WC gives Al$_5$PAsSb$_3$ (space group Imm2, #44) (pressurized to 3 GPa) a calculated minimum direct band gap of 0.824 eV.
PET-OMat-S (machine-learned potential) predicts that Zn$_2$PBr (space group I$\bar{4}$2d, #122) has an elastic stiffness c44 of 17.21 GPa, a Poisson's ratio (Hill) of 0.319, a longitudinal sound speed in the polycrystalline material of 3.793 km s⁻¹, a v$_t$ (polycrystal) of 1.956 km s⁻¹ and a Debye temperature from elastic wave velocities of 224.8 K.
r2SCAN-L predicts that HfPdCu$_4$ (space group F$\bar{4}$3m, #216) has a density of electronic states g(E) within roughly 0.2 eV on either side of the Fermi level of 0.479 states/eV per atom.
r²SCAN gives HfTiSi (space group P4/nmm, #129) (uniaxial [110] strain of +0.8%) a density of electronic states g(E) within roughly 0.2 eV on either side of the Fermi level of 0.791 states/eV per atom, an energy difference ΔE with respect to the unstrained lattice of 0.705 meV per atom and a tension-positive uniaxial stress of 1.711 GPa.
GGA-PBEsol gives MgHgSn$_2$P$_4$ (space group I$\bar{4}$, #82) an electron effective mass m* of 0.05 m₀.
rVV10 predicts that AlGaSe2 (space group Cm) (remark: without LO-TO splitting) has a maximum zone-center phonon frequency (no LO-TO splitting) of 389 1/cm.
GGA-PBEsol predicts that AlBAsSb (space group R3m) (at 2 GPa) has a V/N of 18.5 A^3/atom.
GGA-PBEsol gives LiTaOsSi (space group F-43m) a V/N of 13.7 A^3/atom.